First-principles data

Formula  Symmetry  System  Functional  Remark  E_f [eV]
La₂PoH₄  R3̄m  V_La⁰, 49-atom simulation cell, with respect to the elemental phases  r2SCAN+D3(BJ)-ATM  -  7.6
Ta₂Te₂Se  -  V_Te⁰ (site 1 of 2) in a sheet, 30-atom simulation cell, with respect to the elemental phases  r2SCAN+SOC  doubtful: it includes the strain energy of another functional's geometry  2.6
Sc₄InAl₂N₇  Cm  V_Sc⁰ (site 4 of 4), 42-atom simulation cell, with respect to the elemental phases  r2SCAN+rVV10  -  9.5
ordered Hf₀.₇₅Ti₀.₂₅N  P4/mmm  V_Hf⁰ (site 2 of 2), 32-atom simulation cell, with respect to the elemental phases  r2SCAN  -  1.8
Cd₃Zn₄Se₇  R3  V_Cd⁰, 42-atom simulation cell, with respect to the elemental phases  HSE06  doubtful: it includes the strain energy of another functional's geometry  4.4
Rb₂KCoH₆  Fm3̄m  Hᵢ⁰, 40-atom simulation cell, with respect to the elemental phases  BLYP  doubtful: it includes the strain energy of another functional's geometry  1.6
La₈AuZn₂  P1̄  V_Zn⁰, 33-atom simulation cell, with respect to the elemental phases  PBEsol  -  1.0
Sn3Ge7Si2  C2  neutral Sn vacancy (next to 2 Ge and 2 Sn), 36-atom cell, from the pure elements  r2SCAN  -  1.5
RbLiCdS2  I-4m2  neutral Li vacancy, 25-atom cell, from the pure elements  HSE06  doubtful: it includes the strain energy of another functional's geometry  3.6
In4Ga2P3Sb3  P1  neutral In vacancy (site 1 of 4), 36-atom cell, from the pure elements  PBEsol  -  2.1
BiRu3O6  R3  neutral H interstitial, 30-atom cell, from the pure elements  r2SCAN  -  0.3
TaMo₂S₆  -  V_S⁰ (next to 2 Mo and 1 Ta) in a sheet, 27-atom simulation cell, with respect to the elemental phases  r2SCAN  -  2.9
Pd₄PtNiGe₃  P1  Pt_Ge⁰ (site 3 of 3), 27-atom simulation cell, with respect to the elemental phases  HSE06  doubtful: it includes the strain energy of another functional's geometry  3.4
M'-lutetium tantalate  -  V_Ta⁰, 24-atom simulation cell, with respect to the elemental phases  PBEsol  -  17.4
LiCaUF8  I-4  neutral H interstitial, 33-atom cell, from the pure elements  r2SCAN  -  -0.7
YScInN₃  C2  V_In⁰ (site 2 of 2), 48-atom simulation cell, with respect to the elemental phases  SevenNet-l3i5+D3(BJ) (machine-learned potential)  -  2.4
Y2PtZn5  P21/m  neutral Zn vacancy (7-fold site), 32-atom cell, from the pure elements  SOGGA11  doubtful: it includes the strain energy of another functional's geometry  1.2
Ti₅NbIr₆  Immm  Nᵢ⁰, 24-atom simulation cell, with respect to the elemental phases  PBEsol  -  -1.3
ordered Sr₀.₇₅Ca₀.₂₅F₂  I4/mmm  Fᵢ⁰, 48-atom simulation cell, with respect to the elemental phases  r2SCAN  -  0.5
CuFeCl₃Br  P1  V_Br⁰, 24-atom simulation cell, with respect to the elemental phases  PBEsol  -  1.7
ordered Sn₀.₆Ge₀.₁Si₀.₃  P1  Si_Sn⁰ (site 4 of 6), 30-atom simulation cell, with respect to the elemental phases  r2SCAN  -  0.0
InGa₅AlSb₇  Cm  Alᵢ⁰, 28-atom simulation cell, with respect to the elemental phases  r2SCAN  doubtful  2.4
MgSc₄Cu₅  P4/mmm  V_Mg⁰, 40-atom simulation cell, with respect to the elemental phases  PET-OMat-S (machine-learned potential)  -  1.8
SrCa₈Pd₆  R3̄  Srᵢ⁰, 30-atom simulation cell, with respect to the elemental phases  BEEF-vdW  doubtful: it includes the strain energy of another functional's geometry  0.7
VFePtPd  I4̄m2  Vac_Pt⁰, 32-atom simulation cell, with respect to the elemental phases  PBEsol  doubtful  2.8
Mg2NiAl3  P63/mmc  neutral Ni vacancy, 36-atom cell, from the pure elements  PBEsol  -  2.3
In3AlO6  P-6m2  neutral O vacancy (next to 3 Al), 30-atom cell, from the pure elements  HSE06  doubtful: it includes the strain energy of another functional's geometry  6.0
Ca₂CoNi₃As₄  P4̄m2  Niᵢ⁰, 30-atom simulation cell, with respect to the elemental phases  PBEsol  -  1.4
Pb₄SnS₃Se₂  Imm2  Pb_Se⁰ (next to 6 Pb), 30-atom simulation cell, with respect to the elemental phases  r2SCAN  -  3.2
TaNb4C5  R-3m  neutral Nb vacancy (site 1 of 2), 40-atom cell, from the pure elements  r2SCAN  -  4.4
Sn2Si5CGe6  P1  neutral Sn vacancy, 42-atom cell, from the pure elements  PET-OMAD-S (machine-learned potential)  -  2.5
ScCu₂O₄  I4₁/a  V_Cu⁰, 28-atom simulation cell, with respect to the elemental phases  PET-OMat-S (machine-learned potential)  -  2.0